CaLaAgSeTe2 (Cmcm) by GGA-PBEsol → minimum optical phonon frequency ω_min at the Γ point (imaginary modes negative) 38.86 cm⁻¹
Rb2MgGeTe4 (I-42m), +1.6% biaxial strain in the (100) plane by MACE-MPA-0 (machine-learned potential) → E_strain 1.889 meV atom⁻¹, mean biaxial stress (tension positive) 0.497 GPa
hafnium(IV) nitride (C2/m), -0.75% equibiaxial strain in (001) by LDA → E_strain 1.947 meV atom⁻¹, mean biaxial stress (tension positive) -3.345 GPa
Ga8P3As4Sb (Pm) by PET-OMat-S+D3(BJ) (machine-learned potential) → Debye temperature from elastic wave velocities 334.1 K